DFT results

formula, space group, system, method, result
PtAg2Sr, "Cmcm, No. 63", -, v2-sregTM, mean density of states in a window of roughly ±0.2 eV centred on EF 0.332 states/eV per atom
ZrAg2MgSe4, "I-4, No. 82", +2.4% isotropic strain within the (001) plane, CHGNet 0.3.0+D3(BJ) (machine-learned potential), strain energy 0.829 meV/atom; mean in-plane normal stress in the tension-positive convention 0.210 GPa
Zr5S4, "I4/m, No. 87", 5 GPa, GFN1-xTB (tight binding), mean density of states in a window of roughly ±0.2 eV centred on EF 2.090 states/eV per atom
hexagonal WC, "P-6m2, No. 187", "ε = +2.4% along [1-100], all other strain components zero", r2SCAN, mean density of states in a window of roughly ±0.2 eV centred on EF 0.137 states/eV per atom; strain energy 13.14 meV/atom; uniaxial tensile stress (negative in compression) 16.48 GPa